With DD-RSH-CAM, we obtain for an O interstitial in diamond cubic silicon (space group No. 227) an O–Si nearest-neighbour bond length for charge 0 of 1.60 angstrom.
Calculations on an O-for-Ge substitution in GeSi$_{3}$ (space group No. 115) (an ordered alloy) with DD-RSH-CAM yield an O–Si nearest-neighbour bond length for charge 0 of 1.68 angstrom, a distance of the O atom from the lattice site, charge 0 of 1.17 angstrom, an O–Si nearest-neighbour bond length for charge -1 of 1.66 angstrom and a distance of the O atom from the lattice site, charge -1 of 1.22 angstrom.